Calculated properties

interfacial Si vacancy (V_Si) at SiO₂/Si(001), model 3, 3.4 Å on the silicon side of interface no. 1
functional: HISS
remark: one site in one model; one charge is only metastable; includes a wider rearrangement of the stack; the same calculation in HSE06 missed its lab check
thermodynamic transition level ε(-1/-2) relative to the Si valence band maximum: 1.64 eV